Compound  Symmetry  Case  Theory  Result
YMoN2  P-1  temperature: 300  Boltzmann equation in r2SCAN  average κ_L at 300 K (BTE, r2SCAN) 16.24 W/mK; lattice thermal conductivity along the least conductive direction at 300 K (r2SCAN) 11.71 W/mK; maximum-to-minimum directional phonon thermal conductivity ratio at 300 K from the r²SCAN functional 1.64; mode-averaged phonon linewidth normalized by frequency at 300 K with the r2SCAN meta-GGA 0.6 %; fractional contribution of intermode tunnelling to κ_ph at T = 300 K from the phonon Boltzmann equation in r2SCAN 1.42 %
ErBiO3  Pnma  temperature: 300  Boltzmann equation in r2SCAN  average κ_L at 300 K (BTE, r2SCAN) 4.84 W/mK; lattice thermal conductivity along the least conductive direction at 300 K (r2SCAN) 4.57 W/mK; maximum-to-minimum directional phonon thermal conductivity ratio at 300 K from the r²SCAN functional 1.13; mode-averaged phonon linewidth normalized by frequency at 300 K with the r2SCAN meta-GGA 2.4 %; fractional contribution of intermode tunnelling to κ_ph at T = 300 K from the phonon Boltzmann equation in r2SCAN 7.54 %
CsNdZnTe3  Cmcm  temperature: 300  Boltzmann equation in r2SCAN+rVV10  average κ_L at 300 K (BTE, r2SCAN) 0.93 W/mK; lattice thermal conductivity along the least conductive direction at 300 K (BTE, r2SCAN) 0.40 W/mK; lattice thermal conductivity anisotropy ratio κ_max/κ_min at 300 K (BTE, r2SCAN) 3.77; average frequency-normalised phonon broadening at 300 K from r2SCAN including dispersion interactions 2.8 %; off-diagonal share of the phonon thermal conductivity at 300 K (r2SCAN including dispersion interactions) 9.84 %
CuGaSnS4  Imma  temperature: 300  Boltzmann equation in r2SCAN+rVV10  average κ_L at 300 K (BTE, r2SCAN) 5.40 W/mK; lattice thermal conductivity along the least conductive direction at 300 K (BTE, r2SCAN) 5.03 W/mK; lattice thermal conductivity anisotropy ratio κ_max/κ_min at 300 K (BTE, r2SCAN) 1.14; average frequency-normalised phonon broadening at 300 K from r2SCAN including dispersion interactions 2.8 %